WC gives Zr<sub>2</sub>Co (space group I4/mmm, tetragonal) a density of states within about 0.4 eV of the Fermi energy of 1.154 states/eV per atom, a spin polarisation near the Fermi level of -9.87 % and a largest local spin magnetic moment μ<sub>spin</sub> of 0.815 Bohr magnetons.
hybrid DFT (HSE06) predicts that Y<sub>3</sub>ZnN (space group P4/mmm, tetragonal) has a density of states within about 0.4 eV of the Fermi energy of 0.601 states/eV per atom.
PBEsol+SOC gives HfNbMn2 (space group P4/mmm) a density of states within about 0.4 eV of the Fermi energy of 0.864 states/eV per atom, a largest local spin magnetic moment μ<sub>spin</sub> of 0.357 Bohr magnetons and a maximum magnitude of the site-projected orbital moment of 0.008 Bohr magnetons.
WC predicts that Ti<sub>2</sub>TaNbBi<sub>2</sub> (space group P4mm, tetragonal) (1/1 superlattice) (remark: doubtful: the average over energy may be far from the value at the Fermi level itself, and can even change the other way) has a density of states within about 0.4 eV of the Fermi energy of 0.734 states/eV per atom.